Computed values

When Ca3Ga5 (Cmcm, No. 63) (r2SCAN structure, axes a < b < c) is calculated with HSE06 + Boltzmann transport with a constant mean free path (remark: the same calculation in r2SCAN missed its lab check; so anisotropic that a polycrystal's value can lie far from the mean), the ordinary Hall effect (OHE) coefficient in a weak a-axis magnetic field at 295 K (negative for electrons) is -1.62 ×10⁻¹⁰ m³/C, the initial slope dρ_H/dB of the ordinary Hall resistivity for B ∥ b at 295 K (negative if electron-like) is 8.08 ×10⁻¹⁰ m³/C, the initial slope dρ_H/dB of the ordinary Hall resistivity at 295 K for B ∥ c (negative if electron-like) is 7.85 ×10⁻¹⁰ m³/C and the direction-averaged initial slope dρ_H/dB of the ordinary Hall resistivity at 295 K (negative if electron-like) is 4.77 ×10⁻¹⁰ m³/C.